Calculated properties

formula  space group  method  result
LuAg2GaS4  I-4  HSE06 hybrid DFT  ρ_calc 5.091 g/cc; mean distance to the closest neighbouring atom 2.396 angstrom; cell parameter a 5.802 angstrom; unit cell dimension c 11.41 angstrom; average nearest-neighbor distance at the 4-coordinate Lu site 2.559 angstrom
HfSiC2  P6_3mc, no. 186  r2SCAN meta-GGA  ρ_calc 7.303 g/cc; mean distance to the closest neighbouring atom 1.947 angstrom; cell parameter a 3.359 angstrom; unit cell dimension c 10.73 angstrom; average nearest-neighbor distance at the 4-coordinate Hf site 2.117 angstrom
Nb2FeZn3  R-3m, no. 166  DFT (PBEsol)  ρ_calc 8.632 g/cc; mean distance to the closest neighbouring atom 2.600 angstrom; cell parameter a 4.916 angstrom; unit cell dimension c 12.07 angstrom; average nearest-neighbor distance at the 16-coordinate Nb site 2.917 angstrom
CdHg2ZnTeS3  Amm2  r2SCAN meta-GGA  ρ_calc 6.322 g/cc; mean distance to the closest neighbouring atom 2.485 angstrom; cell parameter a 4.230 angstrom; b 8.366 angstrom; unit cell dimension c 11.92 angstrom; average bond length from Te to its 4 closest atoms 2.697 angstrom
Li2MgThTe4  P2/m, no. 10  r2SCAN meta-GGA  ρ_calc 5.602 g/cc; mean distance to the closest neighbouring atom 3.015 angstrom; cell parameter a 7.451 angstrom; b 4.396 angstrom; unit cell dimension c 7.476 angstrom; ∠(a, c) of the conventional cell 109.1 deg
TaZr2TiN4  Cmmm, no. 65  r2SCAN meta-GGA  ρ_calc 8.732 g/cc; mean distance to the closest neighbouring atom 2.225 angstrom; average nearest-neighbor distance at the 6-coordinate Ta site 2.240 angstrom
Ca6HfSe7S  I4mm  r2SCAN meta-GGA  ρ_calc 4.146 g/cc; mean distance to the closest neighbouring atom 2.804 angstrom; cell parameter a 8.266 angstrom; unit cell dimension c 11.77 angstrom; average bond length from S to its 5 closest atoms 2.840 angstrom; average bond length from Se to its 5 closest atoms 2.908 angstrom
ordered In0.75Ga0.25P  R-3m, no. 166  r2SCAN meta-GGA  ρ_calc 5.659 g/cc; mean distance to the closest neighbouring atom 2.682 angstrom; cell parameter a 3.823 angstrom; unit cell dimension c 37.43 angstrom; average nearest-neighbor distance at the 6-coordinate P site 2.704 angstrom
YNaSTe  R3m, no. 160  r2SCAN meta-GGA  ρ_calc 4.058 g/cc; mean distance to the closest neighbouring atom 2.946 angstrom; cell parameter a 4.143 angstrom; unit cell dimension c 22.42 angstrom; average nearest-neighbor distance at the 7-coordinate Na site 3.216 angstrom
Zr3Ru  Immm, no. 71  r2SCAN meta-GGA  ρ_calc 7.739 g/cc; mean distance to the closest neighbouring atom 2.798 angstrom; cell parameter a 3.336 angstrom; b 4.906 angstrom; unit cell dimension c 9.827 angstrom; average nearest-neighbor distance at the 8-coordinate Zr site 3.026 angstrom
ZrAuIn  Cmcm, no. 63  r2SCAN meta-GGA  ρ_calc 10.93 g/cc; mean distance to the closest neighbouring atom 2.895 angstrom; cell parameter a 4.543 angstrom; b 12.20 angstrom; unit cell dimension c 4.417 angstrom; shortest distance between gold and a neighbouring atom 2.891 angstrom
YScCdAg  F-43m, no. 216  r2SCAN meta-GGA  ρ_calc 6.398 g/cc; mean distance to the closest neighbouring atom 3.102 angstrom; cell parameter a 7.164 angstrom; average nearest-neighbor distance at the 8-coordinate Cd site 3.102 angstrom